First-principles data

Within SOGGA, a (101)-oriented tetragonal NbGa surface (I4$_{1}$/amd) (10.7 Å film) (remark: doubtful: it includes the strain energy of another functional's geometry) is found to have an E$_{surf}$ of 2.7 J m-2. Within HSE03, orthorhombic ordered Cd$_{0.8}$Zn$_{0.2}$S$_{0.8}$Te$_{0.2}$ (Imm2) is found to have a calculated minimum vertical band gap of 1.224 eV. rhombohedral CaNi$_{2}$RuO$_{6}$ (R3) was studied in r²SCAN+rVV10, where its near-Fermi-level density of states (DOS, window half-width ≈ 0.4 eV) equals 0.258 states/eV per atom, its spin polarization near E$_{F}$ equals 56.38 % and its largest atomic spin magnetic moment equals 1.681 Bohr magnetons. Experimentally, undoped AgGaS2 (chalcopyrite, I-42d) has a band gap of 2.55 eV. Indium at the gallium position (InGa) in chalcopyrite silver gallium disulfide (I$\bar{4}$2d) (25% In) was studied in HSE06, where its calculated widest band gap in the vicinity of the Fermi level equals 2.015 eV and its calculated electronic gap between occupied and empty levels equals 2.015 eV. tetragonal Sn$_{5}$BiSb$_{4}$ (I4/mmm) was studied in PET-OMat-S (machine-learned potential) (remark: without LO-TO splitting), where its maximum zone-center phonon frequency (no LO-TO splitting) equals 124 1/cm. Within r²SCAN0, a neutral Li vacancy (9-fold site) in Li14P2N6O3 (P-3) (25-atom cell) is found to have a calculated widest band gap in the vicinity of the Fermi level of 4.690 eV, a calculated electronic gap between occupied and empty levels of 0.000 eV, a net spin magnetic moment per cell of 1 Bohr magnetons and a largest atomic spin magnetic moment of 0.224 Bohr magnetons. a (010)-oriented orthorhombic RuCo$_{2}$Ni$_{2}$Al$_{5}$ surface (Amm2) (8.0 Å film) was studied in PET-OMat-S (machine-learned potential), where its E$_{surf}$ equals 1.9 J m-2. Within GGA-PBEsol, a (100) film of ScNiC2 (about 8 Å thick, with Cu for the outermost Ni) is found to have a work function of 3.9 eV. a (010)-oriented monoclinic In$_{2}$B$_{2}$PAs$_{3}$ surface (Cm) (5.6 Å film) was studied in HSE06, where its VBM depth below vacuum equals 5.2 eV. Within PBEsol+SOC, a (0001)-oriented film of Fe$_{2}$Co$_{2}$Ge (about 12 Å thick (on the ordered crystal's own axes), with Ni for the outermost Fe) is found to have a work function of 4.5 eV. a (311)-oriented fcc platinum surface (4.7 Å film) was studied in r²SCAN+SOC, where its near-Fermi-level density of states (DOS, window half-width ≈ 0.2 eV) equals 1.317 states/eV per atom. Within HSEsol, Ca3LaNi8 (R3m) is found to have a near-Fermi-level density of states (DOS, window half-width ≈ 0.4 eV) of 0.478 states/eV per atom. Within r²SCAN+D4, a (100)-oriented tetragonal CaZnGa$_{3}$ surface (I$\bar{4}$m2) (4.2 Å film) is found to have a work function of 3.9 eV. Within r²SCAN, Bi substituting for Sn in TiRuIrSn (I-4m2) (1 in 8) is found to have a substitutional energy of 1.8 eV. Within r²SCAN, a (10-10) film of FeCo4Pt (about 10 Å thick) is found to have a work function of 4.3 eV. Within HSE06, the (10-10) surface of rhombohedral BaBiO3 (R-3) (3.6 Å film) is found to have a calculated minimum vertical band gap of 2.463 eV.